Task: estimate the r²SCAN result for an O atom (bonded to 1 Ga and 2 Zn; 2.73 Å from the defect) at interstitial H (charge -1; as H on metal; nearest metals Ga at 1.6 Å, In at 2.3 Å, Zn at 2.7 Å, Ga at 3.0 Å and Ga at 3.0 Å) in amorphous InGaZnO4 of low density (4.75 g/cm³) (remark: such values missed their lab check; a learned potential made the glass; usually not the lowest form at this charge; includes a lasting rearrangement of the glass).
Answer: ¹⁷O quadrupole coupling constant (C_Q) 4.07 MHz and asymmetry parameter η of the electric field gradient tensor 0.23